Computed values

r²SCAN + SOC gives electrons in double perovskite Ba2YBiO6 (space group Fm-3m) a Seebeck coefficient at 900 K (doping 1e+18 per cm³) of -665 μV/K, a Seebeck coefficient at 900 K (doping 1e+19 per cm³) of -467 μV/K, a Seebeck coefficient at 900 K (doping 1e+20 per cm³) of -273 μV/K and a Seebeck coefficient at 900 K (doping 1e+21 per cm³) of -106 μV/K.

r²SCAN and r²SCAN+rVV10 gives SrP (space group P-62m) an electronic permittivity of 6.67, an ionic permittivity of 4.49, a refractive index of 2.58, a birefringence of 0.486, a reflectance below the gap of 0.195 and an electronic polarisability of 8.79 Å³ per formula unit.

r²SCAN + SOC predicts that conduction electrons in LaGaTiO5 (space group C2/c) has a Seebeck coefficient at 900 K (doping 1e+18 per cm³) of -825 μV/K, a Seebeck coefficient at 900 K (doping 1e+19 per cm³) of -627 μV/K, a Seebeck coefficient at 900 K (doping 1e+20 per cm³) of -430 μV/K and a Seebeck coefficient at 900 K (doping 1e+21 per cm³) of -239 μV/K.

HSE06 + SOC gives conduction electrons in Cd(N2H5)2(SO4)2 (space group P-1) a Seebeck coefficient at 600 K (doping 1e+18 per cm³) of -562 μV/K, a Seebeck coefficient at 600 K (doping 1e+19 per cm³) of -365 μV/K, a Seebeck coefficient at 600 K (doping 1e+20 per cm³) of -178 μV/K and a Seebeck coefficient at 600 K (doping 1e+21 per cm³) of -50 μV/K.

r²SCAN + SOC gives conduction electrons in BeCdSi2As4 (space group I-4) a highest power factor over relaxation time (300 K) of 17 ×10¹⁰ W/(m K² s), a highest power factor over relaxation time (600 K) of 59 ×10¹⁰ W/(m K² s) and a highest power factor over relaxation time (900 K) of 100 ×10¹⁰ W/(m K² s).

r²SCAN and r²SCAN+rVV10 predicts that Mg2Ga2S5 (space group P-3m1) has an electronic permittivity of 5.16, an ionic permittivity of 4.33, a refractive index of 2.27, a birefringence of 0.047, a reflectance below the gap of 0.151 and an electronic polarisability of 24.9 Å³ per formula unit.

r²SCAN + SOC gives holes in MgC2 (space group P42/mnm) a Seebeck coefficient at 900 K (doping 1e+18 per cm³) of 855 μV/K, a Seebeck coefficient at 900 K (doping 1e+19 per cm³) of 657 μV/K, a Seebeck coefficient at 900 K (doping 1e+20 per cm³) of 459 μV/K and a Seebeck coefficient at 900 K (doping 1e+21 per cm³) of 264 μV/K.

r²SCAN+rVV10 and r²SCAN predicts that In2Se3 (space group Imm2) has a strongest infrared line of 173 cm-1, a strongest infrared line's intensity of 296 km/mol, a total infrared intensity of 881 km/mol and a highest polar longitudinal frequency of 255 cm-1.

r2SCAN gives the O 1s core level of Ag6GeO4(SO4) (space group I41/amd) (reference: IrO2, in space group 136) a binding energy from the Fermi level of 530.09 eV, a binding energy shift of 0.09 eV, an initial state part of the shift of -1.22 eV and a screening part of the shift of 1.31 eV.

HSE06 + SOC gives electrons in In3AsSe3 (space group Pmn21) a Seebeck coefficient at 300 K (doping 1e+18 per cm³) of -228 μV/K, a Seebeck coefficient at 300 K (doping 1e+19 per cm³) of -79 μV/K and a Seebeck coefficient at 300 K (doping 1e+20 per cm³) of -21 μV/K.

r²SCAN+U gives Ba3TiNb2O9 (space group P-3m1) a net magnetic moment of 0.00 μB per atom.

HSE06 + SOC gives hole carriers in Cs2MgH4 (space group I4/mmm) a Seebeck coefficient at 900 K (doping 1e+18 per cm³) of 778 μV/K, a Seebeck coefficient at 900 K (doping 1e+19 per cm³) of 579 μV/K, a Seebeck coefficient at 900 K (doping 1e+20 per cm³) of 381 μV/K and a Seebeck coefficient at 900 K (doping 1e+21 per cm³) of 185 μV/K.